Simulation summary

PSc4SiTe2 in No. 10
functional: r2SCAN
bulk modulus: 78 GPa

MoFe4Ni in F-43m
functional: r2SCAN
interband ε2 (3 eV): 23
interband ε2 (5 eV): 8.7

Bi3Pd4SnSr2 in No. 115
functional: r2SCAN+rVV10
interband ε2 (3 eV): 7.8
interband ε2 (5 eV): 6.8

AuMnPd2 in No. 123
functional: r2SCAN
colour CIELAB (L*): 83
colour CIELAB (a*): -4
colour CIELAB (b*): -1
colour CIELAB (C*): 4

Ba3Lu2O5Te in No. 123
functional: r2SCAN shifted to the HSE06 gap
refractive index at 589 nm (across c): 2.21
refractive index at 589 nm (along c): 2.28

NaCuPuCl6 in P-31c
functional: r2SCAN+U+rVV10
magnetisation: 0.21 T

Na3O8P2Y in No. 12
functional: r2SCAN
nearest neighbours (P–O): 1.51 Å
nearest neighbours (Y–O): 2.26 Å
nearest neighbours (Na–O): 2.27 Å

C10H9BrO2 in No. 2
functional: r2SCAN+rVV10 shifted to the HSE06 gap
refractive index at long wavelengths: 1.92
electronic permittivity: 3.70
refractive index at 589 nm: 2.07
birefringence at long wavelengths: 0.721
birefringence at 589 nm: 0.973
onset of direct absorption at 1 per μm: 2.89 eV

Ba5Te4Se in Immm
functional: r2SCAN+SOC
valence spin splitting: 0.00 meV
valence spin splitting coefficient α: 0.00 eV Å
conduction spin splitting: 0.00 meV
conduction spin splitting coefficient α: 0.00 eV Å

CeReB4 in Pbam
functional: r2SCAN
bulk modulus: 241 GPa

AuS2Br2 in P-1
functional: r2SCAN+rVV10
distance to the next valence band: 0.24 eV

AgCuTiTe3 in C2/m
functional: r2SCAN+rVV10
gap slope with pressure: -40.8 meV/GPa
computed gap slope with log volume: 1.82 eV
computed least direct gap slope with log volume: 1.60 eV
hydrostatic bulk modulus: 44.6 GPa

Cu2La8Mg in No. 12
functional: r2SCAN
formation energy: -0.06 eV/atom

Ba4GePt3 in No. 25
functional: r2SCAN
mean interband ε2 from 800 to 2500 nm: 15

CeHN3Th in No. 156
functional: r2SCAN
energy above hull: 16 meV/atom
cohesive energy: 5.84 eV/atom
density: 8.31 g/cm³
formation energy with spin-orbit coupling: -1.411 eV/atom

LaAgAuIn in F-43m
functional: r2SCAN
electrons per atom (filled shells, Au 5d): 9.6
band centre from the Fermi level (filled shells, Au 5d): -4.51 eV
electrons per atom (filled shells, In 5s): 1.3
band centre from the Fermi level (filled shells, In 5s): -5.44 eV
electrons per atom (filled shells, In 5p): 2.3
band centre from the Fermi level (filled shells, In 5p): -2.19 eV